DFT results

| Formula | Symmetry | Case | Theory | Remark | Substitution energy [eV] |
|---|---|---|---|---|---|
| La2PbI2 | P-3m1 | Y substituting for La, 1 in 14 | r2SCAN+D3(BJ) | - | 0.32 |
| Fe3Ge | Fm-3m | Zn substituting for Ge, 1 in 8 | GGA-PBEsol | - | 0.88 |
| Ru2As3P | Pm | Re at the Ru position (Re_Ru) (next to 5 As and 1 P), 1/8 substitution | HSE06 hybrid DFT | doubtful: it includes the strain energy of another functional's geometry | 1.61 |
| La5Sn3O | Fmmm | S at the O position (S_O), 1/4 substitution | GGA-PBEsol | - | 2.97 |
| Be17Hf2 | R-3m | Ta at the Hf position (Ta_Hf), 1/4 substitution | r2SCAN meta-GGA | - | 0.47 |
| LaPd5P | P4/mmm | Ca at the La position (Ca_La), 1/4 substitution | vdW-DF | doubtful: it includes the strain energy of another functional's geometry | 0.12 |
| BaSr3O4 | Pm-3m | As substituting for O (next to 6 Sr), 1 in 16 | r2SCAN meta-GGA | - | 5.97 |
| RhSn2 | I4/mcm | Cd at the Sn position (Cd_Sn), 1/16 substitution | r2SCAN+rVV10 | doubtful | 0.29 |
| chalcopyrite copper gallium ditelluride | - | Mn at the Ga position (Mn_Ga), 1/10 substitution | vdW-DF2 | doubtful: it includes the strain energy of another functional's geometry | 0.38 |
| titanium disulphide (TiS2) | I41/amd | In at the Ti position (In_Ti), 1/8 substitution | r2SCAN meta-GGA | - | 3.73 |
| YTl2BiS4 | P2/m | Zr at the Bi position (Zr_Bi), 1/4 substitution | HSE06 hybrid DFT | doubtful: it includes the strain energy of another functional's geometry | -3.04 |
| Hf2TiPd4As4 | Pm | Si substituting for As (next to 2 Hf, 4 Pd and 1 Ti), 1 in 16 | r2SCAN+SOC | doubtful: it includes the strain energy of another functional's geometry | 0.50 |
| MnRhAsO | P4/nmm | N at the O position (N_O), 1/8 substitution | GGA-PBEsol | - | 2.18 |
| SrCaGaSi | Amm2 | La at the Ca position (La_Ca), 1/7 substitution | r2SCAN+SOC | doubtful: it includes the strain energy of another functional's geometry | -0.29 |
| BeHg3Se2Te2 | Pmm2 | Sb substituting for Se (next to 4 Hg), 1 in 8 | PET-OMat-S (machine-learned potential) | - | 0.96 |
| corundum-type vanadium trioxide | - | Li at the vanadium position (Li_V), 1/16 substitution | GAM | doubtful: it includes the strain energy of another functional's geometry | -0.80 |
| PtAl5 | I4/mcm | Au at the Pt position (Au_Pt), 1/4 substitution | HSE06 hybrid DFT | doubtful: it includes the strain energy of another functional's geometry | 2.44 |
| Ag2HgSiS2Se2 | C2 | Te at the Se position (Te_Se), 1/8 substitution | r2SCAN+D3(BJ) | doubtful: it includes the strain energy of another functional's geometry | 0.47 |
| Nb3Mo3SnGe | R3 | In at the Sn position (In_Sn), 1/4 substitution | PET-OMAD-S (machine-learned potential) | - | 0.67 |
| Ruddlesden-Popper Ba2ZrO4 | I4/mmm | Ca at the Zr position (Ca_Zr), 1/5 substitution | HSE06 hybrid DFT | doubtful: it includes the strain energy of another functional's geometry | 8.39 |
| Ti4N3 | Cmmm | Mo at the Ti position (Mo_Ti) (5-fold site), 1/16 substitution | BEEF-vdW | doubtful: it includes the strain energy of another functional's geometry | 2.44 |
| Ta3Al2C | P4132 | Ti at the Ta position (Ti_Ta), 1/12 substitution | DFT-LDA | doubtful: it includes the strain energy of another functional's geometry | -0.42 |
| CsVN2 | Fd-3m | Ta substituting for V, 1 in 8 | GGA-PBEsol | - | -0.26 |
| Th3P4-type trihafnium tetranitride | - | Ni at the Hf position (Ni_Hf), 1/12 substitution | optB88-vdW | doubtful: it includes the strain energy of another functional's geometry | 7.05 |